Calculations on InCuPdZr [P4₂/mmc, #131] with MACE-MPA-0 (machine-learned potential) yield a bulk modulus B0 of 124 GPa. Calculations on AuAg [Pmma, #51] ((3+3) SL) with SevenNet-l3i5 (machine-learned potential) yield a bulk modulus B0 of 113 GPa. Calculations on Ni₈WV [Pmmn, #59] ((2+2) SL) with MACE-MPA-0 (machine-learned potential) yield a bulk modulus B0 of 208 GPa. With PET-MAD-S 1.6 (machine-learned potential), we obtain for Cd₆Zr [Fm-3m, #225] a bulk modulus B0 of 51 GPa. With SevenNet-l3i5 (machine-learned potential), we obtain for SrAuSi [P-6m2] a bulk modulus B0 of 60 GPa. Calculations on zinc-blende GaN with PET-MAD-S 1.6 (machine-learned potential) yield a bulk modulus B0 of 189 GPa. Experiment gives GaN (hexagonal, P63mc) a bulk modulus of 188 GPa. With GGA-PBEsol, we obtain for Cu₂SnIn [P-3m1, #164] ((2+2) SL) a bulk modulus B0 of 92 GPa. With MACE-MPA-0 (machine-learned potential), we obtain for PtNiYB₂C [Cmme, #67] ((1+1) SL) a bulk modulus B0 of 181 GPa. With PBEsol+D3(BJ), we obtain for CaAsH [R3m, #160] a bulk modulus B0 of 49 GPa. Calculations on Sn₂Ni₃Cu₃ [P-3m1, #164] ((2+2) SL) with PET-OMat-S (machine-learned potential) yield a bulk modulus B0 of 133 GPa. Calculations on TiZrSi [P4/nmm, #129] ((1+1) SL) with HSE yield a bulk modulus B0 of 122 GPa. With MACE-MPA-0 (machine-learned potential), we obtain for NiCoIr₂Cr₂ [Pm, #6] ((1+1) SL) a bulk modulus B0 of 245 GPa. With GGA-PBEsol, we obtain for B2 PdAl [Pm-3m] a bulk modulus B0 of 171 GPa. With GGA-PBEsol, we obtain for Cu₂KRbC₄ [P-4m2, #115] ((1+1) SL) (remark: doubtful: it relaxed to a cell whose proportions differ from the given one's by over 8%) a bulk modulus B0 of 37 GPa. Calculations on Sr₂SiGeO₆ [Pmma, #51] ((2+2) SL) with rigid-ion Morse (force field) yield a bulk modulus B0 of 207 GPa. With MACE-MPA-0 (machine-learned potential), we obtain for Zr3Ta3AlIr [R32] (2 + 2 superlattice) a bulk modulus B0 of 152 GPa. Calculations on Mo₂CaSrO₈ [I-4, #82] ((1+1) SL) with PET-OMAD-S+D3(BJ) (machine-learned potential) yield a bulk modulus B0 of 81 GPa. With SevenNet-l3i5 (machine-learned potential), we obtain for AuAgSr₂Ba₂O₄F₂ [C2/m, #12] ((4+4) SL) a bulk modulus B0 of 40 GPa. With PET-MAD-S 1.6 (machine-learned potential), we obtain for NbSiC₂ [Pmc2₁, #26] a bulk modulus B0 of 205 GPa. With PET-OMAD-S (machine-learned potential), we obtain for Bi₂K₂RbCs₃ [P3m1, #156] a bulk modulus B0 of 9 GPa. With GGA-PBEsol, we obtain for fluorite-type Al₂Au a bulk modulus B0 of 115 GPa. Calculations on ordered PbSe₀.₅S₀.₅ [P4/nmm, #129] ((2+2) SL) with LDA yield a bulk modulus B0 of 60 GPa. With SevenNet-l3i5 (machine-learned potential), we obtain for NiCoW₂ [I4/mmm, #139] a bulk modulus B0 of 249 GPa. With EAM (force field), we obtain for AuPd₂Ni₂ [Pmmn, #59] ((2+2) SL) a bulk modulus B0 of 159 GPa. With PET-OMat-S (machine-learned potential), we obtain for CoIrGe [P4/nmm, #129] a bulk modulus B0 of 211 GPa. Calculations on rutile SnO₂ with r²SCAN yield a bulk modulus B0 of 208 GPa. Measurements on it find a bulk modulus of 205 GPa. With PET-OMat-S (machine-learned potential), we obtain for Cr₂NbTaC₂ [P3m1, #156] a bulk modulus B0 of 226 GPa. Calculations on Ga₃AgAsPSe₂ [Pmm2, #25] ((1+1) SL) with PET-MAD-S 1.6 (machine-learned potential) yield a bulk modulus B0 of 61 GPa. Calculations on SrSbO₂Cl [P2₁/m, #11] with MACE-MPA-0 (machine-learned potential) yield a bulk modulus B0 of 33 GPa. With GGA-PBEsol, we obtain for IrSiP [Pmn2₁, #31] a bulk modulus B0 of 206 GPa. Calculations on Y2PdAl [Amm2] with PET-OMat-S (machine-learned potential) yield a bulk modulus B0 of 65 GPa. With r²SCAN, we obtain for MoNbAs₂ [Pc, #7] ((2+2) SL) a bulk modulus B0 of 183 GPa.